DFT results

- Zn<sub>5</sub>IrLa<sub>2</sub> in Cmcm: r2SCAN states at the Fermi level 0.60 per eV per atom
- AlLaLi<sub>2</sub>H<sub>8</sub> in P-1: r2SCAN nearest neighbours (Al–H) 1.69 Å, nearest neighbours (Li–H) 1.81 Å, nearest neighbours (La–H) 2.39 Å
- Zn<sub>3</sub>Pd<sub>5</sub> in Cmmm: r2SCAN permittivity at 633 nm (ε1) -8.7, permittivity at 633 nm (ε2) 21
- Ca2CuScO3Se in P4/nmm: r2SCAN+SOC r2SCAN gap with the coupling 1.84 eV
- IrCs<sub>2</sub>Cl<sub>5</sub>F in I4mm: r2SCAN+rVV10 computed band gap 0.25 eV
- VTiMnSe<sub>2</sub>S<sub>2</sub> in Cm: r2SCAN field gradient Vzz (Mn) -1.93 ×10²¹ V/m², field gradient's asymmetry (Mn) 0.13, quadrupole coupling size (Mn) 15.4 MHz, highest NQR line (Mn) 4.60 MHz, field gradient Vzz (Ti) -2.58 ×10²¹ V/m², field gradient's asymmetry (Ti) 0.08
- C<sub>6</sub>H<sub>12</sub>N<sub>2</sub>NiO<sub>6</sub> in P2<sub>1</sub>: r2SCAN+U+rVV10 computed least direct gap 3.60 eV
- orthorhombic Er<sub>2</sub>FeC<sub>4</sub> (erbium iron carbide) in Ibam, orthorhombic: r2SCAN elastic constant (C44) 58.0 GPa, elastic constant (C55) 77.9 GPa, elastic constant (C66) 46.3 GPa
- Mg2Ag3Ga8 in C2/m: r2SCAN interband ε2 (3 eV) 13, interband ε2 (5 eV) 3.1
- CsRbNpO4 in I4mm: r2SCAN electron mass (in the ab plane) 1.5 m_e
- Y3Ru2Rh in P4/mmm: r2SCAN states at the Fermi level 0.50 per eV per atom
- Rh<sub>4</sub>MnHf<sub>5</sub> in P4/mmm: r2SCAN nearest neighbours (Hf–Mn) 2.76 Å, nearest neighbours (Hf–Rh) 2.78 Å
- PtZn<sub>2</sub>Na<sub>3</sub>O<sub>6</sub> in C2/m: r2SCAN formation energy -1.42 eV per atom
- Li4SmEr3Se8 in R-3m: r2SCAN shifted to the HSE06 gap (remark: 4f levels left out) computed onset above band gap 1.10 eV, onset of direct absorption at 10 per μm 3.52 eV, direct absorption at 589 nm 0.00 per μm, efficiency of an ideal solar cell 0.5 μm thick by direct absorption 2.4 %
- C10H12IN3O in P-1: r2SCAN+rVV10 distance to the next valence band 0.05 eV
- CsSiB3O7 in Pna21: r2SCAN mean Bader charge (Cs) 0.92 e, mean Bader charge (Si) 3.34 e, mean Bader charge (B) 2.44 e, mean Bader charge (O) -1.65 e